Computed values

delafossite CuO₂Y in No. 166, -1.2% (101̄0) biaxial strain | LDA | calculated Eg 2.61 eV [expt.: unstrained CuO2Y (phase not stated): optical gap = 3.5 eV]
CSe₂ in No. 60, under an applied pressure of 6 GPa | GW (G0W0@PBEsol) | calculated Eg 1.83 eV
O in P41212, at 2 GPa | LDA | calculated Eg 0.00 eV
CTe₂ in No. 60, -1.2% (001) biaxial strain | HSE06+D3 | calculated Eg 1.47 eV
As₂K₄LiRb in No. 166 | r2SCAN0 | calculated Eg 1.93 eV
Ir₅MoRuTi in No. 25 | mBEEF | calculated Eg 0.00 eV
AlCo₂Fe₄Hf₄In₃Rh₂ in No. 42 | HSE06 (remark: doubtful) | calculated Eg 0.62 eV
Ag₂LaSi₂ in No. 139 | PBEsol+D3 | calculated Eg 0.00 eV
Sr4MgO5 in I4/m | AM05 | calculated Eg 3.55 eV
SSb in No. 186 | LDA | calculated Eg 0.00 eV
Co₂GaSc in No. 63 | HSE12s | calculated Eg 0.00 eV
C₄H₆N₂S₂Sn in No. 59 | r2SCAN+rVV10+SOC | calculated Eg 4.17 eV
AuIn₄La₁₂Pd in No. 189, -0.75% (0001) biaxial strain | HSE06 | calculated Eg 0.00 eV
MoNbW₅ in No. 42, -1% (010) biaxial strain | HSE06 | calculated Eg 0.00 eV
SnMoGe2 in Pmc21 | mBEEF | calculated Eg 0.00 eV
MnRh5Cu2 in I4/mmm, +1.6% biaxial strain in the (100) plane | r2SCAN+rVV10 | calculated Eg 0.00 eV
Hf₂MnRh in No. 123 | PBEsol | calculated Eg 0.00 eV
ordered ZrI₂.₅Cl₀.₅ in No. 38 | HSE06+D3(BJ) (remark: doubtful: this method may have relaxed the cell to another structure than the given one) | calculated Eg 0.51 eV
BaPPt₂ in No. 141, +4.5% (110) biaxial strain | HSE06 | calculated Eg 0.00 eV
Sc3SbIn2F14 in Imm2, at 10 GPa | HSE06 | calculated Eg 4.60 eV
C₁₄H₁₂O₈S₄ in No. 2, +2.4% strain applied along the [100] axis | GW (G0W0@r2SCAN) | calculated Eg 2.99 eV
V3PO7 in R3m, spins parallel | HSE06 | calculated Eg 2.81 eV
LaY5Sb6 in C2/m, +1.5% shear strain between [100] and [010] | r2SCAN | calculated Eg 0.00 eV
Au₃Ga in No. 146 | PBEsol | calculated Eg 0.00 eV
Ga₂MgN₄Sn in No. 25, -3.6% strain along the [010] axis, no transverse cell relaxation | DD-RSH-CAM | calculated Eg 2.16 eV
BeSe in P-3m1, on the lattice of BeS | GLLB-SC | calculated Eg 3.75 eV [expt.: unstrained BeSe (F-43m): band gap = 4.0 eV]
As₄Ni₂Pd₂TiZr₂ in No. 6 | HSE12s | calculated Eg 0.00 eV
MgCd3Zn6S10 in Pm | HSE06 | calculated Eg 2.71 eV
Ag12NiIn3 in P4/mmm, +2.4% uniaxial strain along [001], other dimensions held | PBEsol | calculated Eg 0.00 eV
Mo₃S₄Te₂ in No. 156 | HSE06+D3(BJ) | calculated Eg 0.00 eV
Co₁₂Mo₂TaW in No. 187 | optPBE-vdW | calculated Eg 0.00 eV
Al₂Ir₂MnNiZr₂ in No. 115 | HSE03 | calculated Eg 0.00 eV